DFT-HSE06 predicts that a rhenium-on-hafnium substitution (Re_Hf) in HfO2 in #29 has a distance from the Re atom to its nearest neighbour, O (charge -5) of 2.04 Å and a displacement of the Re atom from the lattice site (charge -5) of 0.96 Å.
DD-RSH-CAM predicts that Re on Cu's site in Cu2O in Pn-3m (remark: this charge state isn't settled) has a distance from the Re atom to its nearest neighbour, O (charge +1) of 2.00 Å, a displacement of the Re atom from the lattice site (charge +1) of 0.00 Å, a distance from the Re atom to its nearest neighbour, O (charge 0) of 2.01 Å and a displacement of the Re atom from the lattice site (charge 0) of 0.00 Å.
DFT-HSE06 predicts that Re on Hf's site in HfZrO4 in P-1 (an ordered alloy) has a distance from the Re atom to its nearest neighbour, O (charge +3) of 1.80 Å, a displacement of the Re atom from the lattice site (charge +3) of 0.03 Å, a distance from the Re atom to its nearest neighbour, O (charge +2) of 1.84 Å, a displacement of the Re atom from the lattice site (charge +2) of 0.05 Å, a distance from the Re atom to its nearest neighbour, O (charge +1) of 1.94 Å and a displacement of the Re atom from the lattice site (charge +1) of 0.04 Å.